Compound	Symmetry	System	Method	Remark	Result
Ni2Si	Pnma	He at a vacancy trap on the Si sublattice, He next to 10 Ni	PBEsol on rescaled r²SCAN geometries	not checked against measurements	binding energy Eb between the vacancy and the He interstitial (zero-point vibrations omitted, positive if binding is favourable) 2.67 eV; He–vacancy binding energy (relative to interstitial He, positive for attraction, with r2SCAN ZPE correction) 2.71 eV
HfN	Fm-3m	He at a vacancy trap on the Hf sublattice, He next to 6 N	RPBE on rescaled r²SCAN geometries	not checked against measurements	binding energy Eb between the vacancy and the He interstitial (zero-point vibrations omitted, positive if binding is favourable) 3.55 eV; He–vacancy binding energy (relative to interstitial He, positive for attraction, with r2SCAN ZPE correction) 3.59 eV
AlMo3	Pm-3n	He at a vacancy trap on the Mo sublattice, He next to 10 Mo and 4 Al	r2SCAN	not checked against measurements	binding energy Eb between the vacancy and the He interstitial (zero-point vibrations omitted, positive if binding is favourable) 3.59 eV; interstitial He–vacancy binding energy including zero-point energy (positive = attractive) 3.60 eV